DFT results

At the r2SCAN on r2SCAN+rVV10 geometries level, a C atom (in CO; bonded to O, and to N and Si of the surface) of reacted Mo(CO)6 (split into C5MoO5 (on N and Si) and CO (on N and Si)) on clean β-Si3N4(0001) slab (θ = 0.67 nm⁻²) (remark: the surface is metastable, as it has a lower form; other products may be lower) shows a Bader charge of C (ground state) of 0.85 e.

According to r2SCAN on HSE06 geometries, a S-on-O substitution next to a Mg-on-Hf substitution in monoclinic HfO2 (space group P21/c, #14) (charge +1, spin 1/2, on the O site with 3 Hf at a mean 2.08 Å, about C1 symmetry, nucleus: Mg with 6 O at 2.00 to 2.47 Å and 1 S at 2.43 Å, part of the defect, 2.43 Å from the atom with the most spin) (remark: this charge is never the stable one; the sign means little, as η is near 1) has a quadrupole coupling eQVzz/h of ²⁵Mg of -7.98 MHz.

At the PBEsol on HSE06 geometries level, a Hg-on-Si substitution in zinc-blende SiGe (an ordered alloy, charge 0, spin 1, about C3v symmetry, nucleus: Hg with 4 Ge at 2.49 to 2.59 Å, part of the defect, 2.59 Å from the atom with the most spin) (remark: the ground state is unsure) shows a net spin on the atom (in its Voronoi cell) of 0.172 electrons.

According to r2SCAN meta-GGA, an O atom (bonded to 4 Zn; 2.78 Å from the defect) at interstitial H (charge -1; as H on metal; nearest metals Zn at 1.9 Å, In at 1.9 Å, Zn at 1.9 Å, Zn at 3.2 Å and Zn at 3.2 Å) in amorphous indium zinc oxide with an atomic In:Zn ratio of 1:2 (remark: such values missed their lab check; a learned potential made the glass; usually not the lowest form at this charge; includes a lasting rearrangement of the glass) has a quadrupole coupling C_Q of ¹⁷O of 2.48 MHz and a field-gradient asymmetry η of 0.66.

At the RPBE level, hexagonal SiC (space group P63mc, #186) (6H phase, stretched in the [2-1-10] direction, transverse and shear stresses relaxed) shows a true tensile stress (at 15% tensile strain) of 43.9 GPa, a true tensile stress (at 17.5% tensile strain) of 47.2 GPa, a true tensile stress (at 20% tensile strain) of 49.7 GPa, a true tensile stress (at 22.5% tensile strain) of 51.3 GPa, a true tensile stress (at 25% tensile strain) of 52.2 GPa and a true tensile stress (at 27.5% tensile strain) of 52.6 GPa.

At the r2SCAN+rVV10 level, monoclinic P21/c HfO2 co-doped with Y (12.5%) and Mo (6.25%) on the cation sublattice (fully relaxed Hf26Y4Mo2O64 supercell, one special quasi-random structure) (remark: not checked against measurements) shows a shortest edge of the pseudocubic cell of 5.118 Å, a middle edge of the pseudocubic cell of 5.213 Å and a longest edge of the pseudocubic cell of 5.269 Å.

According to HSE06 hybrid DFT, a Mo-on-Al substitution in tetragonal indium aluminum phosphide (InAlP2) (space group P-4m2, #115) (using elemental reference phases for the atomic chemical potentials) (remark: a hybrid suits this metal reservoir poorly; not checked against measurements) has a formation energy with Fermi level in mid gap of 2.91 eV, a most stable charge with Fermi level in mid gap of 0.00 e, a formation energy with Fermi level at valence band top (charge +1) of 1.77 eV, a formation energy with Fermi level at valence band top (charge 0) of 2.91 eV and a formation energy with Fermi level at valence band top (charge -1) of 4.62 eV.

At the r2SCAN meta-GGA level, an O atom (bonded to 2 In, 1 Ga and 1 Zn; 2.72 Å from the defect) at an O vacancy with one H 2.6 Å away (charge -1; as H on metal; the missing O was bonded to 2 In and 2 Zn; the metals nearest to the vacant site are Zn at 1.6 Å, In at 1.9 Å, In at 2.1 Å, Zn at 2.5 Å and Zn at 3.5 Å) in amorphous In-Ga-Zn oxide (In:Ga:Zn = 2:1:1) (remark: not checked against measurements; a learned potential made the glass; metals trap two of the electrons, and in HSE06 such forms are almost never as stable as charge +1; without the cell's charged background, about 0.2 eV higher per unit of positive charge; with the core hole its sign may differ) shows an initial-state O 1s binding-energy shift (relative to its element's mean in the defect-free film) of 0.22 eV and an initial-state O 1s binding-energy shift (relative to the same atom without the defect) of -0.17 eV.